DFT results

Compound, Symmetry, System, Functional, a-axis lattice constant [Å], b-axis lattice constant [Å], Cell parameter along the c axis [Å], Average nearest-neighbor distance at the 4-coordinate dopant site [Å], Relative change in mean atomic volume [%]
Sr3Al2As4 (strontium aluminum arsenide), C2/c, "gallium on the aluminum site (Ga_Al), site fraction 1/8", DFT-r2SCAN, 13.55, 10.48, 6.845, 2.512, 0.027